Computed values

Calculations on Y2PtAu (space group Amm2) with PBEsol yield a polycrystalline Poisson's ratio ν (Hill average) of 0.360, a polycrystalline longitudinal sound velocity of 3.692 km s⁻¹, a vt (polycrystal) of 1.726 km s⁻¹ and a Debye temperature (elastic) of 205.7 K. With PBEsol, we obtain for PtRh4Ti5 (space group P4/mmm) an electronic DOS in a window of about ±0.2 eV centered on the Fermi energy of 1.185 states/eV per atom. Calculations on Ca2La2Ir (space group P4/mmm) with PBEsol yield an electronic DOS in a window of about ±0.2 eV centered on the Fermi energy of 0.814 states/eV per atom, a G_Hill of 20.43 GPa, a polycrystalline Young's modulus (Hill) of 52.98 GPa, an elastic constant C11 of 98.06 GPa, an elastic constant C12 of 29.54 GPa and an elastic constant C13 of 19.94 GPa. With r²SCAN, we obtain for BaAl2Se4 (space group Cccm) (on the lattice of BaAl2S4) an average nearest-neighbor distance of 2.479 angstrom and a mean Se-site bond distance (CN = 2) of 2.366 angstrom.